La3ScO6 (P3m1) | SevenNet-0 (machine-learned potential) | frequency of the lowest Γ-point optical mode (negative values denote imaginary frequencies): -36.03 1/cm
TaSiC2 (P6_3mc, #186) | PET-OMAD-S (machine-learned potential) | frequency of the lowest Γ-point optical mode (negative values denote imaginary frequencies): 56.01 1/cm
CdHg5S3Te3 (P3m1, #156) | PET-OMAD-S (machine-learned potential) | frequency of the lowest Γ-point optical mode (negative values denote imaginary frequencies): 14.49 1/cm
In2GaNAs2 (Imm2, #44) | GGA-PBE | frequency of the lowest Γ-point optical mode (negative values denote imaginary frequencies): 47.53 1/cm
GeSi7 (P-43m), +1% uniaxial strain along [111] | GFN1-xTB (tight binding) | frequency of the lowest Γ-point optical mode (negative values denote imaginary frequencies): 100.7 1/cm
Ge2TiSnO6 (P4mm, #99) | GGA-PBEsol | frequency of the lowest Γ-point optical mode (negative values denote imaginary frequencies): -169.2 1/cm | average high-frequency dielectric constant: 6.237
trigonal Te, +1% uniaxial strain along [11-20] | PBE+D3 | frequency of the lowest Γ-point optical mode (negative values denote imaginary frequencies): 78.59 1/cm
YGa2AlN4 (P3m1) | PET-OMAD-S (machine-learned potential) | frequency of the lowest Γ-point optical mode (negative values denote imaginary frequencies): -47.47 1/cm
Ge3Si (R3m) | PW91 | frequency of the lowest Γ-point optical mode (negative values denote imaginary frequencies): 67.58 1/cm
Ti2CuAl (P4/mmm) | EAM (force field) (remark: doubtful: it relaxed to a cell whose proportions differ from the given one's by over 8%) | frequency of the lowest Γ-point optical mode (negative values denote imaginary frequencies): 152.6 1/cm
PdPt2Ni (Pmmm, #47) | SevenNet-l3i5 (machine-learned potential) | frequency of the lowest Γ-point optical mode (negative values denote imaginary frequencies): 75.78 1/cm
YSc2N3 (P-3m1, #164), -1% uniaxial strain along [0001] | GGA-PBE | frequency of the lowest Γ-point optical mode (negative values denote imaginary frequencies): 147.6 1/cm
TiGePTe2, two-dimensional (2D) nanosheet, -2% biaxial strain in its plane | GGA-PBEsol | frequency of the lowest Γ-point optical mode (negative values denote imaginary frequencies): 54.53 1/cm
HfTiSe4 (I4_1/amd, #141) | GGA-PBE | frequency of the lowest Γ-point optical mode (negative values denote imaginary frequencies): -30.57 1/cm
NdAuPb (P6_3mc, #186) | MACE-MPA-0 (machine-learned potential) | frequency of the lowest Γ-point optical mode (negative values denote imaginary frequencies): 53.31 1/cm
KLiSnN2 (P-4m2, #115), -1% biaxial strain in the (100) plane | PET-OMat-S (machine-learned potential) | frequency of the lowest Γ-point optical mode (negative values denote imaginary frequencies): 90.27 1/cm